DFT results

Ta₂MgC (R3m) by HSEsol => density of states within about 0.2 eV of the Fermi energy 0.266 states/eV per atom, avg. Fermi velocity vF 3.994 10⁵ m/s
Mo₃STe₅ (P3m1) by DFT-LDA => density of states within about 0.2 eV of the Fermi energy 0.405 states/eV per atom
InIr₃ (I4/mmm) by HSE => density of states within about 0.2 eV of the Fermi energy 0.290 states/eV per atom, avg. Fermi velocity vF 4.390 10⁵ m/s
RhMo₄ (R3̄m) by vdW-DF-C09 => density of states within about 0.2 eV of the Fermi energy 1.066 states/eV per atom
MoYC₂ (P6₃/mmc), fixed ScMoC₂ cell by r²SCAN => density of states within about 0.2 eV of the Fermi energy 0.397 states/eV per atom
Ga₃SeS (P2/m) by optB88-vdW => density of states within about 0.2 eV of the Fermi energy 0.264 states/eV per atom
Co2ZrGe2 (I4/mmm) by HSE03 => density of states within about 0.2 eV of the Fermi energy 0.357 states/eV per atom, Hill shear modulus 100.8 GPa, E_Hill 254.9 GPa, C11 294.6 GPa, C12 123.8 GPa, C13 119.0 GPa
La₂MgSc (Pmm2) by MS0 => density of states within about 0.2 eV of the Fermi energy 1.356 states/eV per atom, avg. Fermi velocity vF 2.389 10⁵ m/s